First-principles data

## CuIn5S8 [P-42m]
r²SCAN shifted to the HSE06 gap results
computed absorption onset energy minus bandgap: 0.05 eV
direct optical absorption onset E_onset at 10 μm⁻¹: 2.82 eV
direct absorption coefficient at 589 nm: 4.1 per μm
ideal solar cell efficiency for a 0.5 μm thick absorber with direct absorption only: 29.2 %

## tetragonal SSn [P4/m]
r²SCAN+rVV10 shifted to the HSE06 gap results
computed absorption onset energy minus bandgap: 0.66 eV
direct optical absorption onset E_onset at 10 μm⁻¹: 2.39 eV
direct absorption coefficient at 589 nm: 6.1 per μm
ideal solar cell efficiency for a 0.5 μm thick absorber with direct absorption only: 16.2 %

## monoclinic BrCl2IIn4 [P2/m]
r²SCAN+rVV10 shifted to the HSE06 gap results
computed absorption onset energy minus bandgap: 0.21 eV
direct optical absorption onset E_onset at 10 μm⁻¹: 2.84 eV
direct absorption coefficient at 589 nm: 5.4 per μm
ideal solar cell efficiency for a 0.5 μm thick absorber with direct absorption only: 27.5 %

## rhombohedral Ba2BiCl [R-3m]
r²SCAN shifted to the HSE06 gap + SOC results
computed absorption onset energy minus bandgap: 0.33 eV
direct optical absorption onset E_onset at 10 μm⁻¹: 1.70 eV
direct absorption coefficient at 589 nm: 22 per μm
ideal solar cell efficiency for a 0.5 μm thick absorber with direct absorption only: 20.2 %

## orthorhombic Ba4InO8Re [Cmmm]
r²SCAN shifted to the HSE06 gap results
computed absorption onset energy minus bandgap: 0.14 eV
direct optical absorption onset E_onset at 10 μm⁻¹: 2.92 eV
direct absorption coefficient at 589 nm: 0.00 per μm
ideal solar cell efficiency for a 0.5 μm thick absorber with direct absorption only: 8.3 %

## Li3Fe3O8 [C2/m]
r²SCAN+U shifted to the HSE06 gap results
computed absorption onset energy minus bandgap: 0.59 eV
direct optical absorption onset E_onset at 10 μm⁻¹: 2.39 eV
direct absorption coefficient at 589 nm: 1.2 per μm
ideal solar cell efficiency for a 0.5 μm thick absorber with direct absorption only: 13.8 %

## monoclinic Ca2IO6Os [C2/m]
r²SCAN shifted to the HSE06 gap results
computed absorption onset energy minus bandgap: 0.19 eV
direct optical absorption onset E_onset at 10 μm⁻¹: 1.85 eV
direct absorption coefficient at 589 nm: 18 per μm
ideal solar cell efficiency for a 0.5 μm thick absorber with direct absorption only: 24.2 %

## hexagonal Cs3I9Sb2 [P63/mmc]
r²SCAN+rVV10 shifted to the HSE06 gap results
computed absorption onset energy minus bandgap: 0.37 eV
direct optical absorption onset E_onset at 10 μm⁻¹: 3.06 eV
direct absorption coefficient at 589 nm: 0.00 per μm
ideal solar cell efficiency for a 0.5 μm thick absorber with direct absorption only: 11.4 %

## trigonal Al2La6Se14Si [P3]
r²SCAN+rVV10 shifted to the HSE06 gap results
computed absorption onset energy minus bandgap: 0.40 eV
direct optical absorption onset E_onset at 10 μm⁻¹: 3.31 eV
direct absorption coefficient at 589 nm: 0.00 per μm
ideal solar cell efficiency for a 0.5 μm thick absorber with direct absorption only: 6.5 %

## hexagonal Al3C3Er [P63/mmc]
r²SCAN shifted to the HSE06 gap results
remark: 4f levels left out
computed absorption onset energy minus bandgap: 1.21 eV
direct optical absorption onset E_onset at 10 μm⁻¹: 2.17 eV
direct absorption coefficient at 589 nm: 7.0 per μm
ideal solar cell efficiency for a 0.5 μm thick absorber with direct absorption only: 5.6 %

## K2Cd(N3)4 [C2/m]
r²SCAN shifted to the HSE06 gap results
computed absorption onset energy minus bandgap: 0.33 eV
direct optical absorption onset E_onset at 10 μm⁻¹: 5.04 eV
direct absorption coefficient at 589 nm: 0.00 per μm
ideal solar cell efficiency for a 0.5 μm thick absorber with direct absorption only: 0.0 %

## monoclinic CaO8P2Ru [C2/m]
r²SCAN shifted to the HSE06 gap results
computed absorption onset energy minus bandgap: 0.09 eV
direct optical absorption onset E_onset at 10 μm⁻¹: 3.22 eV
direct absorption coefficient at 589 nm: 0.00 per μm
ideal solar cell efficiency for a 0.5 μm thick absorber with direct absorption only: 7.9 %